First-principles data

crystal  space group  method  remark  formation energy [eV atom⁻¹]
Al₄ScLa  #216  HSE06  doubtful: it includes the strain energy of another functional's geometry  -0.50
Pb₅SnO₈  #10  PBEsol  -  -1.24
GeSeTe  #25  r2SCAN+rVV10  doubtful: it includes the strain energy of another functional's geometry  -0.10
ordered Ga₀.₅Al₀.₅Sb  #29  PET-OMat-S (machine-learned potential)  -  -0.04
HfZrV2C3N  P2/m  PET-OMAD-S (machine-learned potential)  -  -0.97
Cu₂Tl₂GeTe₄  #42  HSE06  -  -0.24
Ga₂Al₂TeSeS₂  #8  PET-OMAD-S+D3(BJ) (machine-learned potential)  -  -0.57
PdMgSrBa  #160  AM05  -  -0.29
BiSn₈Ba₃  #156  HSE06  -  -0.39
ZrCrAlC  P-6m2  MACE-MPA-0 (machine-learned potential)  -  -0.31
CoFeLa₂CGe₂  #8  r²SCAN  doubtful: it includes the strain energy of another functional's geometry  -0.55
V₂PbSrBaO₈  #160  GAM  -  -2.25
AlTiBr₂Cl₄  #2  MACE-MPA-0 (machine-learned potential)  -  -1.43
Hf₃Co₂Ge₄  #12  HSE06  doubtful: it includes the strain energy of another functional's geometry  -0.45
Al₂Ag₂Sr  #139  r2SCAN+SOC  doubtful: it includes the strain energy of another functional's geometry  -0.25
Co₃MoW₂  #25  LDA  doubtful: it includes the strain energy of another functional's geometry  0.09
InZnZr₂  #139  r²SCAN  -  -0.35
SnCu₂Au  #38  MACE-MPA-0 (machine-learned potential)  -  0.01
Pb3Sn2S5  C2/m  HSE06  -  -0.46
SnY₂S  #141  PBEsol  -  -1.41
SnPbO₃  #148  PBEsol  -  -1.49
SrCaCo4Ga2B2  C2  PBEsol  -  -0.17
Ru2Ni2Cu  I4/mmm  PET-OMat-S (machine-learned potential)  -  0.09
SiC₂N₄  #224  LDA  doubtful: it includes the strain energy of another functional's geometry  -0.35